DFT results

triclinic Cd$_2$Hg$_4$Se$_3$S$_3$ (P1) by LDA -> formation energy -0.4 eV per atom
monoclinic Ga$_2$Al$_4$N$_5$As (Cm) by r2SCAN -> density of states within about 0.4 eV of the Fermi level 0.031 states/eV per atom
Ti4CSb2P (P-3m1) by PET-OMat-S (machine-learned potential) -> lowest optical phonon at the zone centre (negative if imaginary) 87.54 cm⁻¹
tetragonal KInCl$_4$ (I4$_1$/a) by r2SCAN -> volume 30 Å³ per atom
triclinic Ga$_2$AsPS$_6$Se$_2$ (P1) by r2SCAN -> mean distance from P to its 4 nearest neighbours 2.096 Å
rhombohedral YAuSTe (R$\bar{3}$m) by rVV10 (remark: without LO-TO splitting) -> highest zone-center phonon frequency 270 cm⁻¹
cristobalite-like GeSe2 (I-42d) by PET-MAD-S 1.6 (machine-learned potential) -> volume 28 Å³ per atom
Ga8PAs5Sb2 (R3m) by HSE06 (remark: doubtful: it includes the strain energy of another functional's geometry) -> formation energy -0.4 eV per atom
orthorhombic Ag$_3$Y$_6$Al$_2$In (Immm), in the unit cell of Mg$_3$Y$_6$Al$_2$In by PET-OMat-S (machine-learned potential) (remark: without LO-TO splitting) -> highest zone-center phonon frequency 218 cm⁻¹
PtAl (Pnma) by PET-OMAD-S (machine-learned potential) -> volume 15 Å³ per atom
tetragonal LaYAgAl (P4mm), in the unit cell of LaYAgZn by LDA -> density of states within about 0.2 eV of the Fermi level 0.810 states/eV per atom, mean Fermi velocity 2.763 10⁵ m/s
Ir3PtSn8 (Pm-3m) by SevenNet-l3i5 (machine-learned potential) (remark: without LO-TO splitting) -> highest zone-center phonon frequency 131 cm⁻¹